Within PBEsol, YScIn2N4 in R-3m (-0.8% uniaxial strain along [0001]) is found to have a unit-cell parameter a of 3.333 Å, a unit-cell edge length c of 31.25 Å, a mass density of 6.951 g/cm^3, a mean distance to the closest neighbouring atom of 2.312 Å, a shortest Sc nearest-neighbour distance of 2.267 Å and a distance from Sc to its farthest first-shell neighbor of 2.267 Å.

orthorhombic Fr4BiAsSb4 in Fmm2 was studied in TPSSh, where its calculated lowest direct bandgap equals 0.849 eV.